formula, symmetry, system, theory, remark, result
BaCuSeO6, P312, -, MACE-MPA-0 (machine-learned potential), -, E_f -1.2 eV per atom
intermetallic Co2NiAl, P4/mmm, -, HSE06, -, wavenumber of the lowest-lying optical phonon at the Brillouin zone centre (negative if imaginary) 173.7 1/cm
C10H4Cl5NO2S, P-1, uniaxial strain ε = -1% along [001], rev-vdW-DF2, -, E_strained − E_unstrained 0.063 meV/atom; uniaxial stress (tension positive) -0.126 GPa
InAlPSb, P222_1, -, optPBE-vdW, -, wavenumber of the lowest-lying optical phonon at the Brillouin zone centre (negative if imaginary) 44.83 1/cm
lanthanum iron silicide LaFeSi3, I4mm, -, PBEsol, -, E_f -0.7 eV per atom
Ni2InSn3, P-4m2, -, r²SCAN, -, volume 20 Å³/atom
Cs2RbKCd4P4, C2/m, "under biaxial strain of +2% in the (010) plane, other dimensions fixed", r²SCAN, -, hole effective mass (harmonic mean over directions) 0.119 m0; E_strained − E_unstrained 4.837 meV/atom; average in-plane stress (tensile positive) 1.360 GPa
nickel cobalt silicide Ni2CoSi, F-43m, -, PBEsol, without LO-TO splitting, maximum zone-center phonon frequency (no LO-TO splitting) 308 1/cm